amorphous InGaZnO4 with 6.9 OH/nm², reaction BuSH → SBu* + H* (by S-H scission; BuSH = butanethiol), 1.16 nm² cell by HSE06-D3(BJ)//r2SCAN+rVV10 (remark: not checked against measurements; one patch of a glass that a learned potential made; the slab has a lower form) => ΔE, separated reactants → adsorbed products -1.81 eV
the reaction Al(CH3)3* + RuCl4* → Al(CH3)3Cl* + RuCl3* on Al-terminated RuAl(100) by r2SCAN+rVV10//rev-vdW-DF2 (remark: this method puts whole depositions too far uphill; an adsorbate has partly split; a bond is so stretched that an adsorbate may be little more than its pieces) => energy change of the surface reaction, each species adsorbed on its own 0.04 eV
SiOCH model surface of methylated a-SiO2 (2.8 Si-CH3/nm², 1.4 OH/nm²), reaction [C2H3O2]* + Ru(PhEt)(Et-chd) → [C2H3O2]Ru(PhEt)* + Et-chd (Ru(PhEt)(Et-chd) = (1-ethyl-1,4-cyclohexadiene)(ethylbenzene)ruthenium) at a full inhibitor layer of acetic acid (bound by AcOH + OH* → C2H3O2* + H2O; 0.7 per nm²), 1.45 nm² cell by ωB97M-V//r2SCAN+rVV10 (remark: not checked against measurements; one patch of a glass that a learned potential made; the slab may have a lower form) => reaction energy to the fully separated products, referenced to the separated reactants 2.56 eV
β-Si3N4(0001) with 6.0 Si-H/nm² and 6.0 NH/nm², reaction Si-H* + SiMe3(NMe2) → Si-NMe2* + SiHMe3 (SiMe3(NMe2) = (dimethylamino)trimethylsilane), 1.50 nm² cell by ωB97M-V//r2SCAN+rVV10 (remark: not checked against measurements) => ΔE, separated reactants → adsorbed products -0.74 eV, reaction energy to the fully separated products, referenced to the separated reactants -0.24 eV, product desorption energy 0.50 eV
the reaction Mo((CH3)3CN)2(N(CH3)2)2* → Mo(CH3C(CH2)(CH3)N)((CH3)3CN)(N(CH3)2)2* + H* on Si-terminated hexagonal MoSi2(10-11) by optB88-vdW//rev-vdW-DF2 (remark: this method puts whole depositions too far uphill) => energy change of the surface reaction, each species adsorbed on its own -0.55 eV
the reaction Ti(NH)I2* → Ti(HI)NI* on N/Ti-terminated TiN(100) by r2SCAN+rVV10//rev-vdW-DF2 (remark: this method puts whole depositions too far uphill) => energy change of the surface reaction, each species adsorbed on its own 2.75 eV
*Al(CH3)2 + *TaF5 → *Al(CH3)2F + *TaF4 on Al-terminated Al3Ta(110) by r2SCAN+rVV10//rev-vdW-DF2 (remark: this method puts whole depositions too far uphill) => energy change of the surface reaction, each species adsorbed on its own -0.80 eV
the reaction MoOCl4* + H* → MoOCl3* + HCl* on Mo(110) by RPBE//rev-vdW-DF2 (remark: this method puts whole depositions too far uphill) => energy change of the surface reaction, each species adsorbed on its own 1.38 eV
unpassivated, adsorbate-free p(2x2) Ge(100) with asymmetric surface dimers, reaction Ge2H6 → GeH3* + GeH3*, 1.28 nm² cell by rev-vdW-DF2//r2SCAN+rVV10 (remark: not checked against measurements; other bonds change too) => ΔE, separated reactants → adsorbed products -0.34 eV
breakup of surface-bound CNC(CH2)NC into adsorbed CH2CNC and CN fragments on the (0001) face of ruthenium already carrying 7.9 CH per square nanometer, 1.02 nm² cell by RPBE//rev-vdW-DF2 (remark: not checked against measurements; the layer rearranges into a lower form than its reference; the layer has a lower arrangement that the search missed) => energy change of the surface reaction, each species adsorbed on its own 0.06 eV
amorphous Al2O3 with 7.2 OH per nm², reaction [C5H5N]* + Mo(CO)6 → [C5H5N]Mo(CO)5* + CO at a full inhibitor layer of pyridine (bound by pyridine → pyridine*; 0.9 per nm²), 1.11 nm² cell by optB88-vdW//r2SCAN+rVV10 (remark: not checked against measurements; a product has no bond to the surface, and might desorb; one patch of a glass that a learned potential made; other bonds change too; the slab has a lower form) => ΔE, separated reactants → adsorbed products 0.31 eV, reaction energy to the fully separated products, referenced to the separated reactants 0.69 eV
the reaction CCHCHCCHC* → CCHCHC* + CHC* on Co(0001) by RPBE//rev-vdW-DF2 (remark: not checked against measurements) => energy change of the surface reaction, each species adsorbed on its own 0.03 eV
SiHN(CH3)2* → SiN(CH3)2* + H* on the Si-terminated Mo3Si(110) surface by optB88-vdW//rev-vdW-DF2 (remark: not checked against measurements) => energy change of the surface reaction, each species adsorbed on its own 0.44 eV
amorphous HfO2 with 6.7 OH/nm², reaction O-H* + MoCl5 → O-MoCl4* + HCl, 1.19 nm² cell by r2SCAN+rVV10 (remark: not checked against measurements; one patch of a glass that a learned potential made; other bonds change too) => ΔE, separated reactants → adsorbed products -2.17 eV, reaction energy to the fully separated products, referenced to the separated reactants -1.57 eV, product desorption energy 0.60 eV
cyclo[CH(O)CHCH2CH2CHCH]* → cyclo[CH(O)CHCH2CHCHCH]* + H* on Rh(211) by r2SCAN+rVV10//rev-vdW-DF2 (remark: not checked against measurements; the slab's lower magnetic state isn't used) => energy change of the surface reaction, each species adsorbed on its own -0.61 eV
decomposition of adsorbed cyclo[CH2CH2CH2CH2CH2CH] to adsorbed cyclo[CH2CH2CH2CH2CHCH] and adsorbed H on Si-terminated tetragonal WSi2(112) by r2SCAN+rVV10//rev-vdW-DF2 (remark: not checked against measurements) => energy change of the surface reaction, each species adsorbed on its own 0.13 eV
LaF3(0001), ligand transfer F* + TiCl4 → Cl* + TiFCl3, which hands Cl to a top La atom (originally bonded to 9 F), 1.33 nm² cell by rev-vdW-DF2//r2SCAN+rVV10 (remark: not checked against measurements; other bonds change too) => energy of the separated products relative to the separated reactants -0.31 eV, reaction energy from the separated reactants to the adsorbed products, before desorption -1.25 eV, desorption energy (E_des) of the gas-phase product 0.94 eV
dissociation of adsorbed PO into adsorbed O and adsorbed P on Si-terminated RhSi(011) with the MnP structure (b < a < c setting) by RPBE//rev-vdW-DF2 (remark: not checked against measurements) => energy change of the surface reaction, each species adsorbed on its own 0.69 eV
otherwise hydrogen-covered silicon (110) surface, reaction SnCl4(g) → SnCl3* + Cl* (dissociative adsorption) at two bonded surface atoms (bare Si and bare Si), 1.25 nm² cell by r2SCAN+rVV10 (remark: not checked against measurements) => energy of reaction, from isolated reactants to product -3.17 eV
Cu(100), with half a layer of Cl in fourfold hollows (c(2×2)), reaction SiMe3(NMe2) → C5H14NSi* + H* (by C-H scission, with the H going to the surface's Cl; SiMe3(NMe2) = (dimethylamino)trimethylsilane), 1.01 nm² cell by RPBE//r2SCAN+rVV10 (remark: not checked against measurements) => E(adsorbed products) − E(separated reactants), with the surface annealed 1.32 eV
breakdown of Al(CH3)Cl2 already adsorbed on nickel (111) into AlCl2* and CH3* by r2SCAN+rVV10//rev-vdW-DF2 (remark: this method puts whole depositions too far uphill; a bond is so stretched that an adsorbate may be little more than its pieces) => energy change of the surface reaction, each species adsorbed on its own 0.01 eV
the reaction Mo((CH3)3CN)* → MoN* + CH3C(CH3)CH3* on Mo/N-terminated β-Mo2N(001) by optB88-vdW//rev-vdW-DF2 (remark: this method puts whole depositions too far uphill; the program warned about an electronic state) => energy change of the surface reaction, each species adsorbed on its own 0.00 eV
elementary step RhCl(CO)* → Rh(CO)* + Cl* at the Al/Rh-terminated (110) surface of RhAl by rev-vdW-DF2 (remark: this method puts whole depositions too far uphill) => energy change of the surface reaction, each species adsorbed on its own 0.32 eV
elementary step Al(CH3)F2* → Al(CH3)F* + F* at the Al/Ir-terminated (110) surface of IrAl by r2SCAN+rVV10//rev-vdW-DF2 (remark: this method puts whole depositions too far uphill) => energy change of the surface reaction, each species adsorbed on its own 0.79 eV
surface reaction COOH(a) → CO(a) + OH(a) over Al-terminated TiAl(110) (γ phase) by RPBE//rev-vdW-DF2 (remark: not checked against measurements) => energy change of the surface reaction, each species adsorbed on its own -1.40 eV
SiCl2CH3* dissociation into CH3* + SiCl2* on the silicon-terminated (210) surface of TiSi (b < c < a setting) by optB88-vdW//rev-vdW-DF2 (remark: not checked against measurements) => energy change of the surface reaction, each species adsorbed on its own 0.77 eV
CH2CHCHCH2(ads) → CH2CHCHCH(ads) + H(ads) on Si-terminated C54-phase TiSi2(111) by rev-vdW-DF2 (remark: not checked against measurements; the surface itself rearranges) => energy change of the surface reaction, each species adsorbed on its own -0.01 eV
elementary step CH3CH(CH3)NH2* → CH3CH(CH3)NH* + H* at the Al/Ni-terminated (110) surface of NiAl by rev-vdW-DF2 (remark: not checked against measurements) => energy change of the surface reaction, each species adsorbed on its own 0.14 eV
otherwise hydrogen-covered silicon (110) surface, reaction Br* + H* → HBr(g) (recombinative desorption) at two top atoms that surface each other across a trough (Ge-Br and Ge-H), 1.25 nm² cell by RPBE//r2SCAN+rVV10 (remark: not checked against measurements) => reaction energy ΔEr to the isolated products 1.96 eV
otherwise clean GaAs(111)A-2×2, reaction CH3* + H* → CH4(g) (recombinative desorption) at two bonded surface atoms (Ga-CH3 and As-H), 1.66 nm² cell by ωB97M-V//r2SCAN+rVV10 (remark: not checked against measurements) => reaction energy ΔEr to the isolated products -0.42 eV, reaction energy to the adsorbed products, before desorption -0.57 eV, E_des of the gaseous product 0.16 eV
CF2CCHC(CF2)O(a) → CFCCHC(CF2)O(a) + F(a) on the Al-terminated (001) face of θ-CuAl2 by optB88-vdW//rev-vdW-DF2 (remark: not checked against measurements) => energy change of the surface reaction, each species adsorbed on its own -2.04 eV
reaction Ni(CH2CHCH2)(Cp)* + H* → Ni(Cp)* + CH3CHCH2* on Ni-terminated δ-Ni2Si(100) (axes b < a < c) by r2SCAN+rVV10//rev-vdW-DF2 (remark: this method puts whole depositions too far uphill) => energy change of the surface reaction, each species adsorbed on its own -0.54 eV